First-principles data

| Crystal | Symmetry | System | observed | Functional | Remark | Result |
|---|---|---|---|---|---|---|
| SnGe | P3m1 | at 4.5 GPa | - | DFT-r2SCAN | - | frequency of the lowest Γ-point optical mode (negative values denote imaginary frequencies) 32.33 cm⁻¹ |
| chalcopyrite CdSnP2 | I-42d | +4.5% shear strain between [001] and [100] | unstrained CdSnP2 (chalcopyrite, I-42d): band gap = 1.17 eV (298 K, direct) | DFT-r2SCAN | - | computed minimum vertical band gap 0.638 eV |
| VZr2 | P6/mmm | - | - | DFT-HSE06 | - | c13 45.08 GPa; c33 217.9 GPa; c44 20.05 GPa; largest atomic spin magnetic moment 2.524 μ_B; isotropic Poisson ratio (VRH) 0.294; polycrystalline longitudinal sound velocity 4.531 km/s |
| Pt2CuGa | Pmmm | - | - | DFT-HSE06 | without LO-TO splitting | highest phonon wavenumber at q = 0 (without LO–TO splitting) 208 cm⁻¹ |